Calculated properties

thermal ALD of Ir on Ir(111) using sequential pulses of CpIr(C2H4)2, O2 and CH3OH (doses: 10 Pa for 2 s then 100 Pa for 10 s then 100 Pa for 10 s, with 5 s purges) was studied in a mean-field microkinetic model on r2SCAN+rVV10//rev-vdW-DF2 (worse than guessing on published processes) (remark: this model missed its lab check; the model has no sink for the precursor's carbon, so any that stays limits growth; no growth of Ir, with solid C favoured; that may be false, as this functional puts deposition too far uphill), where its net Ir growth per cycle at 200 °C equals 0.10 atoms/nm².